the gas-phase dissociative ionization e⁻ + ReO3(NH2) → ReO3⁺ + NH2 + 2 e⁻
functional: B2GP-PLYP-D3(BJ)//ωB97X-D3(BJ)
remark: not checked against measurements
thermochemical threshold energy at 0 K: 14.32 eV

amorphous SiO2 surface bearing 1.4 free OH groups per square nanometer, etch step (*O)3Si(OH) + HCl(g) → (*O)3SiCl + H2O(g) (HCl replacing OH), initial coordination shell of the reacting Si: 4 O at 1.62, 1.64, 1.64 and 1.66 Å, scissile bond 1.62 Å, supercell area 1.45 nm²
functional: HSE06-D3(BJ)//r2SCAN+rVV10 with a ωB97M-V cluster correction
remark: not checked against measurements; one patch of a glass that a learned potential made; one site of one small amorphous model; the surface is metastable, as it has a lower form
adsorption energy before reaction (negative if bound): -0.38 eV

ZrO2 + 6.25 at.% Lu (cation basis), orthorhombic Pbca, antipolar, with 1.56% of O sites empty to balance the dopant charge, fully relaxed, single Zr30Lu2O63 SQS
functional: DFT-PBEsol
remark: not checked against measurements
shortest edge of the pseudocubic cell: 5.033 Å
middle edge of the pseudocubic cell: 5.095 Å
longest edge of the pseudocubic cell: 5.253 Å

hydrogen interstitial close to the amorphous Hf0.5Zr0.5O2/amorphous SiO2 interface, depth of 4.5 Å in amorphous Hf0.5Zr0.5O2 from interface 1, 1 O neighbor(s) in charge state +2, 1 Hf and 1 Zr neighbor(s) in charge state -2, EF = E_VBM of a-Hf0.5Zr0.5O2, referenced to molecular H2
functional: HISS
remark: one site in one model; the H stays a proton, with its electrons on the stack's own atoms; not checked against measurements
formation energy (charge 0): 1.73 eV

amorphous gallium zinc oxide with an atomic Ga:Zn ratio of 1:1, Ga atom (with a share of the trapped electrons; neighbours O at 1.80, 1.88 and 1.90 Å; nearest metal Zn at 2.56 Å; 1.65 Å from the defect) at an O vacancy (charge 0; the missing O was bonded to 1 Ga and 3 Zn; nearest metals Zn at 1.5 Å, Ga at 1.7 Å, Zn at 1.8 Å, Zn at 2.5 Å and Ga at 3.3 Å)
functional: HSE06 ΔSCF on r2SCAN geometries
remark: not checked against measurements; a learned potential made the glass
core-level Ga 2p binding-energy shift (relative to its element's mean in the defect-free film): -0.55 eV

Ge(110):H, reaction SiCl4(g) + H* → SiCl3* + HCl(g) (exchange with a surface group; the two bonds swap partners) at a surface Ge atom, A = 1.36 nm² per surface cell
functional: RPBE//r2SCAN+rVV10
remark: not checked against measurements
adsorption energy before reaction (negative if bound): 0.15 eV
reaction energy (from the separated reactants to the separated products): 0.94 eV

elemental tantalum (P4_2/mnm, no. 136), substitutional Si, lowest-energy inequivalent site
functional: PBEsol on r2SCAN geometries
remark: not checked against measurements
solution energy (against bulk Si): -1.50 eV

InGaZnO4 in the amorphous state, In atom (bonded to 5 O; 3.83 Å from the defect) at interstitial H (charge -1; as a hydroxyl; nearest metals Zn at 2.4 Å, Ga at 2.4 Å, Zn at 2.7 Å, In at 3.1 Å and In at 3.3 Å)
functional: HSE06 on r2SCAN geometries
remark: such values missed their lab check, which had only other elements; a learned potential made the glass; metals trap two of the electrons, and in HSE06 such forms are almost never as stable as charge +1; includes a lasting rearrangement of the glass; the sign means little, as η is near 1
quadrupole coupling C_Q of ¹¹⁵In: 128 MHz

β-MgPd3 (Pm-3m)
functional: RPBE + Boltzmann transport with electron-phonon scattering
remark: the same calculation in r2SCAN missed its lab check
phonon-limited resistivity at 295 K: 9.37 μΩ cm
electron mean free path at 295 K, as ρλ over the phonon-limited resistivity: 9.03 nm

third transition state of OH⁻ attack on the silicon nitride model cluster Si(NH2)2(OH)-NH2 in aqueous solution (Si–N cleavage pathway), 3 further explicit waters, etchant at 1 mol/L, associative path; at this point: Si-N breaks
functional: ωB97M-V/SMD//B3LYP-D4
Si-N Wiberg bond order (bond to the leaving group): 0.20
intrinsic atomic orbital charge on the central Si: 1.79 e
intrinsic atomic orbital charge on the leaving N: -0.81 e

the reaction SiClI* → SiI* + Cl* on Si-terminated IrSi(011) (axes b < a < c)
functional: r2SCAN+rVV10//rev-vdW-DF2
remark: not checked against measurements; an adsorbate has partly split
reaction energy (each species adsorbed separately): 0.08 eV

Ba-substituted perovskite SrTiO3 (4 Ba on Sr sites per 8 formula units), one quasi-random cell, (001) film clamped to the lattice of SrVO3, space group P42mc
functional: r2SCAN+rVV10
remark: not checked against measurements; for one orientation of the dopants
largest displacement of O from its ideal site: 0.11 Å

otherwise H-passivated Si(001)-(2×1) surface, gain peak (mostly the antisymmetric Ge-H stretch of GeH3 bonded to Ge) in the infrared difference spectrum (after less before, reacting groups only, field normal to the surface, 20 cm-1 line width) of the step Ge2H6(g) → GeH3* + GeH3* (at neighbouring atoms of two dimers in one row (bare Ge and bare Ge)), in-plane cell area of 2.4 nm²
functional: r2SCAN+rVV10
remark: the product may have lower forms
harmonic wavenumber: 2148 cm-1

reactant-side complex (Al(CH3)3 + Si(OH)(OSiH3)3 → Al(CH3)2(OH) + Si(CH3)(OSiH3)3, gas phase), singlet; second reactant: a molecular model of a lone silanol; surface modeled: silica
functional: ωB97X-D3(BJ)
Al-C distance (bond that the reaction breaks): 1.97 Å
Al-C Mayer bond order (bond that the reaction breaks): 1.01
Si-O distance (bond that the reaction breaks): 1.67 Å
Si-O Mayer bond order (bond that the reaction breaks): 1.08
Al-O distance (bond that the reaction forms): 2.02 Å
Al-O Mayer bond order (bond that the reaction forms): 0.40

single Co atom on suspended monolayer h-BN with a six-atom nanopore (one ring missing), 6 rim atoms each saturated by one H
functional: RPBE on r2SCAN+rVV10 geometries
remark: not checked against measurements; assumes that the spin changes freely
barrier to pass through the sheet from where it lands: 0.12 eV

an interstitial N2 molecule in amorphous In-Ga-Zn oxide (In:Ga:Zn = 1:2:1), at a site beside a void where it rests at charge 0 as an N2 molecule, with N bonded to no metal, and N bonded to no metal, Fermi level at the conduction band minimum, against N2 gas
functional: DD-PBE0
remark: a learned potential made the glass; not checked against measurements; without dispersion; one site in one model; includes a lasting rearrangement of the glass
formation energy (charge 0): 1.33 eV

cobalt disilicide (Fm-3m, no. 225), freestanding 1.63-nm-diameter nanowire oriented along the [110] direction, 63 atoms per unit cell, composition Co21Si42, T = 300 K, transport along the wire axis
functional: RPBE on rescaled r2SCAN geometries
remark: not checked against measurements; the k-mesh may miscount a channel
ballistic conductance (Fermi level shifted by -0.2 eV): 17.0 G₀
ballistic conductance (Fermi level shifted by -0.1 eV): 16.1 G₀
ballistic conductance (Fermi level shifted by +0.1 eV): 17.0 G₀
ballistic conductance (Fermi level shifted by +0.2 eV): 16.3 G₀

the gas-phase reaction Ti(CH3CH(CH3)O)4 → Ti(CH3CH(CH3)O)3(CH3) + CH3CHO
functional: r2SCAN-D4//PBE0-D3(BJ)
remark: the same calculation in ωB97M-V missed its lab check on main-group barriers
activation enthalpy at 298 K (one step): 220.4 kJ/mol

bare Cu(100), reaction aniline → C6H6N* + H* (by C-H scission), 1.01 nm² cell
functional: optB88-vdW//r2SCAN+rVV10
remark: r2SCAN+rVV10 missed its lab check on barriers
activation barrier (from the adsorbed state): 1.33 eV
transition-state energy (relative to the separated reactants): 0.42 eV

amorphous In-Ga oxide (In:Ga = 3:1), Ga atom (bonded to 4 O; 3.84 Å from the defect) at an O vacancy holding one H (charge +1; as H on metal; the missing O was bonded to 4 In; nearest metals In at 2.1 Å, In at 2.2 Å, In at 2.3 Å, In at 3.0 Å and Ga at 3.3 Å)
functional: HSE06 on r2SCAN geometries
remark: such values missed their lab check; a learned potential made the glass; the sign means little, as η is near 1
quadrupole coupling C_Q of ⁷¹Ga: 18.9 MHz

columbium (Im-3m, no. 229), W impurity
functional: PBEsol on r2SCAN geometries
remark: the same calculation in r2SCAN missed its lab check on differences between solutes
equilibrium activation energy of diffusion by vacancies, from its most stable site: 4.20 eV

isolated K⁰–Hg⁰ atom pair, energetically lowest electronic state obtained
functional: scalar-relativistic r2SCAN
highest occupied orbital energy (0.7 Å apart): -2.74 eV
highest occupied orbital energy (0.8 Å apart): -2.61 eV
highest occupied orbital energy (0.9 Å apart): -2.66 eV
highest occupied orbital energy (1 Å apart): -2.76 eV
highest occupied orbital energy (1.1 Å apart): -2.80 eV
highest occupied orbital energy (1.2 Å apart): -2.79 eV

gas-phase reaction V(iPr)4 → V(iPr)3 + iPr
functional: PBE0-D3(BJ)
bond dissociation enthalpy at 298 K: 180.8 kJ/mol
reaction entropy at 298 K and 1 bar: 198 J/(mol K)

bare anatase TiO2(101), ordered monolayer of the phosphonic acid C11H25O3P (R-PO(OH)2 → RPO3H* + H*, R = undecyl, H* on a surface anion), 5.17 molecules per nm², 2 per cell
functional: rev-vdW-DF2
remark: not checked against measurements; protons moved, so the layer isn't quite the equation's product
reaction energy per molecule (from the uncoated surface and the gas, negative if favourable): -2.73 eV
reaction energy per area (from the uncoated surface and the gas, negative if favourable): -14.1 eV/nm²

monoclinic HfO2 (P21/c), Si on Hf's site next to Ta on Hf's site, charge +1, C1 symmetry, local vibrational mode: the 2nd highest of 2, mainly a stretch of O-Si
functional: RPBE at r2SCAN's lattice
remark: its lab check passed, but had no case like this; may lie within the host's longitudinal optical band
harmonic wavenumber: 835 cm-1

gas-phase ion-pair formation e⁻ + AlH(NEtMe) → Al(NEtMe)⁺ + H⁻ + e⁻
functional: B2GP-PLYP-D3(BJ)//ωB97X-D3(BJ)
remark: not checked against measurements
thermochemical threshold energy at 0 K: 8.93 eV

bulk wurtzite Al0.67Sc0.33N, ordered alloy with zigzag chains of the rarer cation, at -1% biaxial strain in its (0001) plane
functional: HSE06 on r2SCAN+rVV10 geometries
remark: not checked against measurements
calculated band gap: 4.38 eV

AlN (wurtzite), Zn content 25% and W content 8.33% of cation sites, fully relaxed, single Al32Zn12W4N48 SQS
functional: r2SCAN+rVV10
remark: the gap is narrow, which makes responses unsure
effective polar phonon frequency (perpendicular to c): 561 cm-1
effective polar phonon frequency (along c): 536 cm-1

titanium trialuminide (101) (I4/mmm, no. 139), outer planes as cut: Ti/Al/Al/Al at depths of 0.0/0.9/1.8/2.6 Å, axes: 3.8 × 3.8 × 8.6 Å
functional: r2SCAN+rVV10//rev-vdW-DF2
remark: not checked against measurements
surface energy (at mid-range chemical potentials): 2.97 J/m²

H12Si108 model of a-Si:H with 10% H, reaction Si-Si + H2O → Si-OH + H-Si of one molecule with one Si-Si bond, cleaving one typical 2.35 Å bond, attacked Si 4-fold and leaving Si 4-fold coordinated by Si, angles to the bond at the leaving atom 98°, 100° and 102°
functional: r2SCAN on r2SCAN+rVV10 geometries
remark: barely checked against measurements; a learned potential made the glass; other bonds change too; some cells of the glass have a lower form; probably about 0.2 eV too low, to judge by coupled cluster on molecules; the highest of 3 saddles
transition-state energy (relative to the free gas and the empty glass): 2.22 eV

the gas-phase ion-pair formation e⁻ + EtCOMe → CH3CHC(O)CH3⁺ (rearranged) + H⁻ + e⁻, parent molecule: 2-butanone
functional: CCSD(T)//ωB97X-D3(BJ)
remark: not checked against measurements
thermochemical threshold energy at 0 K: 10.11 eV

Al-site Cl at the commensurate Al3Sc(111)/TiN(111) heterointerface, N-terminated on the TiN side, one solute per 0.87 nm² of interface, lattice-matched at 1:4 surface cells with a 0° twist, mismatch strain of -3.4% and -3.4% taken up by TiN
functional: RPBE
remark: not checked against measurements; an idealized interface, with no sites tried inside the TiN
segregation energy from a substitutional site in bulk Al3Sc (negative if bound) (most stable site): -0.67 eV